Computed values

When V_O with 2 added F near the a-SiO2/a-InGaZnO4 interface (0.3 Å into the amorphous SiO2 from interface 1) is calculated with TASK (remark: one site in one model; one charge is only metastable; involves a charge at which the stack's own anions bond to each other; the same calculation in HSE06 missed its lab check), the +2/+1 CTL referenced to the VBM of amorphous InGaZnO4 is -1.11 eV.
We ran r2SCAN on C_O point defect close to the interface of amorphous HfO2 on amorphous InGaZnO4 (3.1 Å into the amorphous InGaZnO4 from interface 1) (remark: one site in one model; one charge is only metastable; includes a wider rearrangement of the stack; its depth differs with its charge; the same calculation in HSE06 missed its lab check) and found that its +2/+1 CTL referenced to the VBM of amorphous InGaZnO4 is 3.96 eV and its +2/-2 CTL referenced to the VBM of amorphous InGaZnO4 is 2.59 eV.
When N_O-F complex near the a-Al2O3/a-InGaZnO4 interface (6.5 Å into the amorphous InGaZnO4 from interface 1) is calculated with TASK (remark: one site in one model; the glass itself may hold the carrier; includes a wider rearrangement of the stack; an unsure charge correction; its depth differs with its charge; the same calculation in HSE06 missed its lab check), the +6/+4 CTL referenced to the VBM of amorphous InGaZnO4 is 0.55 eV and the +4/+2 CTL referenced to the VBM of amorphous InGaZnO4 is 0.94 eV.